First-principles data

formula; system; theory; In–O distance (4th nearest O atom) [Å]; In–O stretching force constant for the 4th nearest O atom [eV/Å²]; In–O distance (5th nearest O atom) [Å]; In–O stretching force constant for the 5th nearest O atom [eV/Å²]; In–O distance (6th nearest O atom) [Å]; In–O stretching force constant for the 6th nearest O atom [eV/Å²]
m-ZrO2; In_Zr, q = -1; DFT (r2SCAN); 2.24; 2.7; 2.25; 2.3; 2.28; 1.2